DFT results

Calculations on CuGaBr4 (I-4) with r²SCAN yield a crystal density of 4.21 g cm⁻³, an energy above the convex hull of competing phases of -39 meV per atom and a cohesion energy of 2.79 eV/atom.
With r²SCAN, we obtain for Rb2PbTa2O7 (I4/mmm) a crystal density of 7.78 g cm⁻³, an energy above the convex hull of competing phases of -3 meV per atom and a cohesion energy of 5.93 eV/atom.